the reaction TiH(NH)F* → Ti(NH)F* + H* on N/Ti-terminated TiN(100); harmonic transition-state theory on r²SCAN+rVV10//rev-vdW-DF2 (remark: the same calculation in rev-vdW-DF2 missed its lab check on barriers); log10 of the forward rate coefficient in s⁻¹ at 200 °C -1.7; log10 of the forward rate coefficient in s⁻¹ at 300 °C 0.9; log10 of the forward rate coefficient in s⁻¹ at 400 °C 2.7; log10 of the site-normalized backward rate constant in s⁻¹ at unit coverages, 300 °C 8.8
the reaction Ta(CH3)3Cl2* → Ta(CH3)3Cl* + Cl* on N-terminated ε-TaN(10-11); harmonic transition-state theory on r²SCAN+rVV10//rev-vdW-DF2 (remark: the same calculation in rev-vdW-DF2 missed its lab check on barriers; it probably has a faster way to split); log10 of the forward rate coefficient in s⁻¹ at 200 °C 10.5; log10 of the forward rate coefficient in s⁻¹ at 300 °C 10.9; log10 of the forward rate coefficient in s⁻¹ at 400 °C 11.2; log10 of the site-normalized backward rate constant in s⁻¹ at unit coverages, 300 °C -2.7; log10 γ at 300 °C, γ = reaction probability per gas-surface collision 0.0
H$_2$_ad → 2 H_ad on Rh(111) with a preadsorbed O layer of 11.9 atoms nm⁻², in-plane cell area 1.01 nm²; harmonic transition-state theory on optB88-vdW//rev-vdW-DF2 (remark: the same calculation in rev-vdW-DF2 missed its lab check on clean surfaces' barriers); log10 of the forward rate coefficient in s⁻¹ at 200 °C 10.8; log10 of the forward rate coefficient in s⁻¹ at 300 °C 11.1; log10 of the forward rate coefficient in s⁻¹ at 400 °C 11.4; log10 of the site-normalized backward rate constant in s⁻¹ at unit coverages, 300 °C 11.1; log10(reaction probability per collision from the gas) at 300 °C, site blocking by the layer ignored -3.2
the reaction MoH2(cyclo[CCHCHCHCH])(Cp)* → MoH2(Cp)* + cyclo[CCHCHCHCH]* on Mo(110); harmonic transition-state theory on rev-vdW-DF2 (remark: this method missed its lab check on barriers); log10 of the forward rate coefficient in s⁻¹ at 200 °C 5.1; log10 of the forward rate coefficient in s⁻¹ at 300 °C 6.5; log10 of the forward rate coefficient in s⁻¹ at 400 °C 7.4; log10 of the site-normalized backward rate constant in s⁻¹ at unit coverages, 300 °C 7.2
the reaction TiCpCl3* + AlCl3* → TiCpCl2* + AlCl4* on Al-terminated γ-TiAl(110); harmonic transition-state theory on RPBE//rev-vdW-DF2 (remark: may include the slab's own magnetism; DFT didn't follow the whole path; further bonds break past the saddle); base-10 logarithm of the per-site forward rate constant in s⁻¹ at 200 °C and unit coverages 0.6; base-10 logarithm of the per-site forward rate constant in s⁻¹ at 300 °C and unit coverages 2.4; base-10 logarithm of the per-site forward rate constant in s⁻¹ at 400 °C and unit coverages 3.7; log10 of the site-normalized backward rate constant in s⁻¹ at unit coverages, 300 °C 3.9
the reaction CH3CHNHCH3* → CH3CNHCH3* + H* on Ru(0001); harmonic transition-state theory on r²SCAN+rVV10//rev-vdW-DF2 (remark: the same calculation in rev-vdW-DF2 missed its lab check on barriers); log10 of the forward rate coefficient in s⁻¹ at 200 °C 10.8; log10 of the forward rate coefficient in s⁻¹ at 300 °C 11.2; log10 of the forward rate coefficient in s⁻¹ at 400 °C 11.5; log10 of the site-normalized backward rate constant in s⁻¹ at unit coverages, 300 °C 7.5
the reaction SiHCl3* → SiHCl2* + Cl* on Si-terminated TaSi2(10-12); harmonic transition-state theory on r²SCAN+rVV10//rev-vdW-DF2 (remark: the same calculation in rev-vdW-DF2 missed its lab check on barriers; a lower path, on which other bonds change too, may exist); log10 of the forward rate coefficient in s⁻¹ at 200 °C 6.5; log10 of the forward rate coefficient in s⁻¹ at 300 °C 7.4; log10 of the forward rate coefficient in s⁻¹ at 400 °C 8.1; log10 of the site-normalized backward rate constant in s⁻¹ at unit coverages, 300 °C -1.3; log10 γ at 300 °C, γ = reaction probability per gas-surface collision -5.3
*AlHBr → *AlBr + *H on Al$_3$Ta(110) (Al-terminated); harmonic transition-state theory on r²SCAN+rVV10//rev-vdW-DF2 (remark: the same calculation in rev-vdW-DF2 missed its lab check on barriers); log10 of the forward rate coefficient in s⁻¹ at 200 °C 5.2; log10 of the forward rate coefficient in s⁻¹ at 300 °C 6.6; log10 of the forward rate coefficient in s⁻¹ at 400 °C 7.7
the reaction AlHF2* → AlHF* + F* on W(110); harmonic transition-state theory on rev-vdW-DF2 (remark: this method missed its lab check on barriers); log10 of the forward rate coefficient in s⁻¹ at 200 °C 7.3; log10 of the forward rate coefficient in s⁻¹ at 300 °C 8.3; log10 of the forward rate coefficient in s⁻¹ at 400 °C 9.0; log10 of the site-normalized backward rate constant in s⁻¹ at unit coverages, 300 °C 10.7; log10 γ at 300 °C, γ = reaction probability per gas-surface collision 0.0
reaction CCHCH$_2$CHCCH$_2$CH$_2$CO* + O* → CCHCH$_2$CHCCHCH$_2$CO* + OH* on the Ir(111) surface; harmonic transition-state theory on rev-vdW-DF2 (remark: this method missed its lab check on barriers); base-10 logarithm of the per-site forward rate constant in s⁻¹ at 200 °C and unit coverages 0.6; base-10 logarithm of the per-site forward rate constant in s⁻¹ at 300 °C and unit coverages 2.8; base-10 logarithm of the per-site forward rate constant in s⁻¹ at 400 °C and unit coverages 4.3; log10 of the site-normalized backward rate constant in s⁻¹ at unit coverages, 300 °C 4.1
reaction Ti(CH3CH(CH2)CH3)(N(CH3)2)2Cl* → Ti(CH3C(CH2)CH3)(N(CH3)2)2Cl* + H* on Al-terminated Al3Ti(110); harmonic transition-state theory on RPBE//rev-vdW-DF2 (remark: further bonds break past the saddle); log10 of the forward rate coefficient in s⁻¹ at 200 °C 3.1; log10 of the forward rate coefficient in s⁻¹ at 300 °C 5.0; log10 of the forward rate coefficient in s⁻¹ at 400 °C 6.3; log10 of the site-normalized backward rate constant in s⁻¹ at unit coverages, 300 °C 9.6
Mo(NH$_2$)F$_2$* + H* → Mo(NH$_2$)F* + HF* on the Mo/N-terminated β-Mo$_2$N(001) surface; harmonic transition-state theory on rev-vdW-DF2 (remark: this method missed its lab check on barriers); base-10 logarithm of the per-site forward rate constant in s⁻¹ at 200 °C and unit coverages -3.8; base-10 logarithm of the per-site forward rate constant in s⁻¹ at 300 °C and unit coverages -0.8; base-10 logarithm of the per-site forward rate constant in s⁻¹ at 400 °C and unit coverages 1.3; log10 of the site-normalized backward rate constant in s⁻¹ at unit coverages, 300 °C 12.2